Calculated properties

When AgLiClBr [P3m1] is calculated with PBE+D4, the theoretical smallest direct gap is 2.118 eV.